DFT results

rev-vdW-DF2 run on the reaction Ru(PhEt)(chd)* → Ru(cyclo[CH2CHCHCHCHCH])(PhEt)* + H* on Ru(0001) precovered with 3.8 NH per nm², 1.59 nm² cell, PhEt: ethylbenzene, chd: 1,3-cyclohexadiene finished: TS C···H distance (bond cleavage) = 1.59 Å, magnitude of the imaginary frequency at the transition state in the rigid-slab approximation = 895 cm⁻¹, net adsorbate charge at the transition state from Bader analysis = -0.16 e, ZPVE correction to the forward barrier height = -0.14 eV